## adsorbed Al monomer on fully Cl-capped Si(111) (one Cl per topmost Si)
transition-state theory on rev-vdW-DF2 with r2SCAN+rVV10's prefactor results
remark: the same calculation in r2SCAN+rVV10 missed its lab check on barriers; only a scale, as the barrier is under 3 kT
rate per path of hopping in the easiest direction (250 °C): 1.4e+11 s⁻¹
rate per path of hopping in the easiest direction (400 °C): 2.7e+11 s⁻¹

## single Ti adatom on the Mo(100) surface
transition-state theory on PBEsol results
remark: the same calculation in r2SCAN+rVV10 missed its lab check on barriers
rate per path of hopping in the easiest direction (25 °C): 0.32 s⁻¹
rate per path of hopping in the easiest direction (100 °C): 140 s⁻¹
rate per path of hopping in the easiest direction (250 °C): 150000 s⁻¹
rate per path of hopping in the easiest direction (400 °C): 7.1e+06 s⁻¹

## single Cu adatom on the Co(0001) surface alloy with 25 at.% Bi in the outermost layer
transition-state theory on r2SCAN+rVV10 with RPBE's prefactor results
remark: not checked against measurements; the adatom is metastable, as it's lower once it enters or rearranges the surface; the added element's arrangement is assumed
rate per path of hopping in the easiest direction (25 °C): 140000 s⁻¹
rate per path of hopping in the easiest direction (100 °C): 3.7e+06 s⁻¹
rate per path of hopping in the easiest direction (250 °C): 1.6e+08 s⁻¹
rate per path of hopping in the easiest direction (400 °C): 1.3e+09 s⁻¹

## single O adatom on the Ir(111) surface
transition-state theory on r2SCAN+rVV10 results
remark: this method missed its lab check on barriers
rate per path of hopping in the easiest direction (25 °C): 1400 s⁻¹
rate per path of hopping in the easiest direction (100 °C): 140000 s⁻¹
rate per path of hopping in the easiest direction (250 °C): 2.4e+07 s⁻¹
rate per path of hopping in the easiest direction (400 °C): 4.3e+08 s⁻¹

## single Co adatom on a monolayer of Co adopting the in-plane lattice of Cu(111)
transition-state theory on PBEsol results
remark: not checked against measurements; the added element's arrangement is assumed; only a scale, as the barrier is under 3 kT
rate per path of hopping in the easiest direction (250 °C): 1.8e+11 s⁻¹
rate per path of hopping in the easiest direction (400 °C): 3.3e+11 s⁻¹

## single Cu adatom on the Ta(110) surface alloy with 25 at.% Ru in the outermost layer
transition-state theory on PBEsol with r2SCAN+rVV10's prefactor results
remark: not checked against measurements; the added element's arrangement is assumed
rate per path of hopping in the easiest direction (25 °C): 4800 s⁻¹
rate per path of hopping in the easiest direction (100 °C): 250000 s⁻¹
rate per path of hopping in the easiest direction (250 °C): 2.3e+07 s⁻¹
rate per path of hopping in the easiest direction (400 °C): 2.8e+08 s⁻¹

## single Cu adatom on Ru(0001) with both in-plane lattice constants reduced by 1.5%
transition-state theory on PBEsol with r2SCAN+rVV10's prefactor results
remark: not checked against measurements; only a scale, as the barrier is under 3 kT
rate per path of hopping in the easiest direction (250 °C): 1.5e+11 s⁻¹
rate per path of hopping in the easiest direction (400 °C): 2.6e+11 s⁻¹

## single Co atom adsorbed on clean orthorhombic NiSi(010) (Pnma axes, b shortest)
transition-state theory on RPBE with r2SCAN+rVV10's prefactor results
remark: the same calculation in r2SCAN+rVV10 missed its lab check on barriers; functionals disagree on its spin; the thin slab distorts; the surface is metastable, as it has a lower form
rate per path of hopping in the easiest direction (25 °C): 3.7e-09 s⁻¹
rate per path of hopping in the easiest direction (100 °C): 7.2e-05 s⁻¹
rate per path of hopping in the easiest direction (250 °C): 5.6 s⁻¹
rate per path of hopping in the easiest direction (400 °C): 2900 s⁻¹

## a single C adatom on bare GaN(10-10)
transition-state theory on rev-vdW-DF2 with r2SCAN+rVV10's prefactor results
remark: the same calculation in r2SCAN+rVV10 missed its lab check on barriers; the adatom is metastable, as it's lower once it enters or rearranges the surface; the prefactor is assumed, and may be tenfold off
rate per path of hopping in the easiest direction (25 °C): 4.7e-30 s⁻¹
rate per path of hopping in the easiest direction (100 °C): 1.4e-21 s⁻¹
rate per path of hopping in the easiest direction (250 °C): 6.2e-12 s⁻¹
rate per path of hopping in the easiest direction (400 °C): 1.4e-06 s⁻¹

## a single Rh adatom on Rh(111) with Ti in a quarter of its top layer
transition-state theory on PBEsol results
remark: not checked against measurements; the added element's arrangement is assumed
rate per path of hopping in the easiest direction (25 °C): 11000 s⁻¹
rate per path of hopping in the easiest direction (100 °C): 480000 s⁻¹
rate per path of hopping in the easiest direction (250 °C): 3.7e+07 s⁻¹
rate per path of hopping in the easiest direction (400 °C): 4.1e+08 s⁻¹

## single Cu adatom on the Pd(110) surface
transition-state theory on r2SCAN+rVV10 with PBEsol's prefactor results
remark: this method missed its lab check on barriers; the slab's magnetism may be an artefact
rate per path of hopping in the easiest direction (25 °C): 550000 s⁻¹
rate per path of hopping in the easiest direction (100 °C): 1.2e+07 s⁻¹
rate per path of hopping in the easiest direction (250 °C): 4.1e+08 s⁻¹
rate per path of hopping in the easiest direction (400 °C): 2.9e+09 s⁻¹

## single Ag_ad on TiN(111) + 1 ML O (adlayer at the next N lattice positions)
transition-state theory on RPBE with r2SCAN+rVV10's prefactor results
remark: the same calculation in r2SCAN+rVV10 missed its lab check on barriers; an idealized termination; only a scale, as the barrier is under 3 kT
rate per path of hopping in the easiest direction (25 °C): 3.2e+11 s⁻¹
rate per path of hopping in the easiest direction (100 °C): 4.1e+11 s⁻¹
rate per path of hopping in the easiest direction (250 °C): 5.5e+11 s⁻¹
rate per path of hopping in the easiest direction (400 °C): 6.4e+11 s⁻¹

## adsorbed Ru monomer on W(110) with a quarter monolayer of Ru alloyed into the top layer
transition-state theory on RPBE with r2SCAN+rVV10's prefactor results
remark: not checked against measurements; the added element's arrangement is assumed
rate per path of hopping in the easiest direction (25 °C): 2.5e-05 s⁻¹
rate per path of hopping in the easiest direction (100 °C): 0.060 s⁻¹
rate per path of hopping in the easiest direction (250 °C): 420 s⁻¹
rate per path of hopping in the easiest direction (400 °C): 57000 s⁻¹

## one adsorbed Al atom on the bare (110) surface of RuAl
transition-state theory on r2SCAN+rVV10 with rev-vdW-DF2's prefactor results
remark: this method missed its lab check on barriers; the program warned about an electronic state; the slab's magnetism may be an artefact
rate per path of hopping in the easiest direction (25 °C): 0.066 s⁻¹
rate per path of hopping in the easiest direction (100 °C): 50 s⁻¹
rate per path of hopping in the easiest direction (250 °C): 99000 s⁻¹
rate per path of hopping in the easiest direction (400 °C): 6.6e+06 s⁻¹

## isolated Cu atom adsorbed on the basal plane of single-layer 1T-PtSe$_2$
transition-state theory on rev-vdW-DF2 with r2SCAN+rVV10's prefactor results
remark: the same calculation in r2SCAN+rVV10 missed its lab check on barriers
rate per path of hopping in the easiest direction (25 °C): 1.1e+10 s⁻¹
rate per path of hopping in the easiest direction (100 °C): 3.1e+10 s⁻¹

## one adsorbed Ru atom on the bare (100) surface of TaC
transition-state theory on RPBE with r2SCAN+rVV10's prefactor results
remark: the same calculation in r2SCAN+rVV10 missed its lab check on barriers
rate per path of hopping in the easiest direction (25 °C): 2.9e+07 s⁻¹
rate per path of hopping in the easiest direction (100 °C): 2e+08 s⁻¹
rate per path of hopping in the easiest direction (250 °C): 1.9e+09 s⁻¹
rate per path of hopping in the easiest direction (400 °C): 6.3e+09 s⁻¹